DFT results

We ran r2SCAN on BaAu5In2 (space group Immm, orthorhombic) and found that its Au–In nearest-neighbor distance is 2.71 Å and its Ba–Au nearest-neighbor distance is 3.46 Å.
We ran r2SCAN on La4Au2N (space group I4/mmm, tetragonal) and found that its La–N nearest-neighbor distance is 2.54 Å and its La–Au nearest-neighbor distance is 2.92 Å.
We ran r2SCAN on LaGa6Al (space group P4/mmm, tetragonal) and found that its nearest-neighbour spacing d(Ga–Ga) is 2.44 Å, its Ga–Al nearest-neighbor distance is 2.67 Å and its La–Ga nearest-neighbor distance is 3.33 Å.
When TlSc2IO8 (space group Cmmm) is calculated with r2SCAN, the I–O nearest-neighbor distance is 1.88 Å, the Sc–O nearest-neighbor distance is 2.06 Å and the Tl–O nearest-neighbor distance is 2.07 Å.
When Ba2Pd3Ag (space group R-3m, rhombohedral) is calculated with r2SCAN, the Pd–Ag nearest-neighbor distance is 2.83 Å and the Ba–Pd nearest-neighbor distance is 3.30 Å.
We ran r2SCAN+U on Sr2MnReO6 (space group P21/c) and found that its Re–O nearest-neighbor distance is 1.89 Å, its Mn–O nearest-neighbor distance is 2.12 Å and its Sr–O nearest-neighbor distance is 2.53 Å.
We ran r2SCAN+rVV10 on C8H8O6Zn (space group C2/c, monoclinic) and found that its H–O nearest-neighbor distance is 0.98 Å, its H–C nearest-neighbor distance is 1.08 Å, its C–O nearest-neighbor distance is 1.25 Å, its nearest-neighbour spacing d(C–C) is 1.38 Å and its Zn–O nearest-neighbor distance is 1.97 Å.
We ran r2SCAN on Y2Ni2Ag3 (space group Cmmm, orthorhombic) and found that its nearest-neighbour spacing d(Ni–Ni) is 2.35 Å, its Ni–Ag nearest-neighbor distance is 2.74 Å, its nearest-neighbour spacing d(Ag–Ag) is 2.76 Å and its Y–Ni nearest-neighbor distance is 2.79 Å.
We ran r2SCAN+rVV10 on K2ScUTe4 (space group P2/m) and found that its Sc–Te nearest-neighbor distance is 2.98 Å, its U–Te nearest-neighbor distance is 3.15 Å and its K–Te nearest-neighbor distance is 3.41 Å.
We ran r2SCAN+rVV10 on Cs4PaNp3S12 (space group Im-3m, cubic) and found that its Np–S nearest-neighbor distance is 2.61 Å, its Pa–S nearest-neighbor distance is 2.62 Å and its Cs–S nearest-neighbor distance is 3.70 Å.
When CaMg3Ge2 (space group C2/m) is calculated with r2SCAN, the Mg–Ge nearest-neighbor distance is 2.62 Å and the Ca–Ge nearest-neighbor distance is 3.25 Å.
We ran r2SCAN on Ti6NbGa5 (space group Immm) and found that its Ti–Ga nearest-neighbor distance is 2.64 Å and its Ti–Nb nearest-neighbor distance is 2.78 Å.
When CaVRu2 (space group P4/mmm, tetragonal) is calculated with r2SCAN, the V–Ru nearest-neighbor distance is 2.56 Å and the Ca–Ru nearest-neighbor distance is 3.01 Å.
When Y3Mg3CuAuAl (space group P-6) is calculated with r2SCAN, the Mg–Cu nearest-neighbor distance is 2.72 Å, the Mg–Al nearest-neighbor distance is 2.96 Å, the Mg–Au nearest-neighbor distance is 3.00 Å and the Y–Au nearest-neighbor distance is 3.00 Å.
When K4Pb3O8 (space group R-3m, rhombohedral) is calculated with r2SCAN, the Pb–O nearest-neighbor distance is 2.21 Å and the K–O nearest-neighbor distance is 2.50 Å.
When Li2SrHfF8 (space group I-4, tetragonal) is calculated with r2SCAN, the Li–F nearest-neighbor distance is 1.90 Å, the Hf–F nearest-neighbor distance is 2.07 Å and the Sr–F nearest-neighbor distance is 2.42 Å.
We ran r2SCAN on TiMo3 (space group P2_1/m, monoclinic) and found that its nearest-neighbour spacing d(Mo–Mo) is 2.67 Å and its Ti–Mo nearest-neighbor distance is 2.71 Å.
We ran r2SCAN+U on CuMgFeF6 (space group P42nm) and found that its Mg–F nearest-neighbor distance is 1.94 Å, its Cu–F nearest-neighbor distance is 1.95 Å and its Fe–F nearest-neighbor distance is 1.98 Å.
When Ca2YSnO (space group P4/mmm, tetragonal) is calculated with r2SCAN, the Ca–O nearest-neighbor distance is 2.39 Å, the Y–O nearest-neighbor distance is 2.39 Å and the Y–Sn nearest-neighbor distance is 3.38 Å.
When ErOs2Si2 (space group I4/mmm, tetragonal) is calculated with r2SCAN, the Os–Si nearest-neighbor distance is 2.38 Å and the Er–Os nearest-neighbor distance is 3.16 Å.
We ran r2SCAN on VCrFe2 (space group Cmm2) and found that its Cr–Fe nearest-neighbor distance is 2.46 Å, its nearest-neighbour spacing d(Fe–Fe) is 2.46 Å and its nearest-neighbour spacing d(V–V) is 2.47 Å.
We ran r2SCAN+rVV10 on Ba3In2As4 (space group Pnnm, orthorhombic) and found that its In–As nearest-neighbor distance is 2.67 Å and its Ba–As nearest-neighbor distance is 3.24 Å.
We ran r2SCAN on YAu2Zn (space group R-3m, rhombohedral) and found that its Au–Zn nearest-neighbor distance is 2.73 Å and its Y–Au nearest-neighbor distance is 3.00 Å.
We ran r2SCAN on Sc6SnSi2 (space group Immm) and found that its nearest-neighbour spacing d(Si–Si) is 2.37 Å, its Sc–Si nearest-neighbor distance is 2.67 Å and its Sc–Sn nearest-neighbor distance is 3.00 Å.
We ran r2SCAN on YSc2Se (space group Cmcm, orthorhombic) and found that its Sc–Se nearest-neighbor distance is 2.80 Å and its Y–Se nearest-neighbor distance is 2.99 Å.
When La3ScGe2 (space group Immm, orthorhombic) is calculated with r2SCAN, the Sc–Ge nearest-neighbor distance is 3.04 Å and the La–Ge nearest-neighbor distance is 3.15 Å.
We ran r2SCAN+rVV10 on LiNp2I8 (space group P-1, triclinic) and found that its Li–I nearest-neighbor distance is 2.82 Å and its Np–I nearest-neighbor distance is 2.94 Å.
We ran r2SCAN+U on CdNpVO6 (space group C2/c, monoclinic) and found that its V–O nearest-neighbor distance is 1.71 Å, its Np–O nearest-neighbor distance is 1.85 Å and its Cd–O nearest-neighbor distance is 2.20 Å.
We ran r2SCAN on Ti4IrN2 (space group Cmcm, orthorhombic) and found that its Ti–N nearest-neighbor distance is 2.09 Å and its Ti–Ir nearest-neighbor distance is 2.50 Å.
When HfW3Fe8 (space group P3m1, trigonal) is calculated with r2SCAN, the nearest-neighbour spacing d(Fe–Fe) is 2.38 Å, the W–Fe nearest-neighbor distance is 2.71 Å and the Hf–Fe nearest-neighbor distance is 2.84 Å.
We ran r2SCAN on Cs2Ni2PuS4 (space group C2/m, monoclinic) and found that its Ni–S nearest-neighbor distance is 2.28 Å, its Pu–S nearest-neighbor distance is 2.76 Å and its Cs–S nearest-neighbor distance is 3.46 Å.
We ran r2SCAN+rVV10 on Na4TbY3Te8 (space group R-3m, rhombohedral) and found that its Y–Te nearest-neighbor distance is 3.08 Å, its Tb–Te nearest-neighbor distance is 3.09 Å and its Na–Te nearest-neighbor distance is 3.21 Å.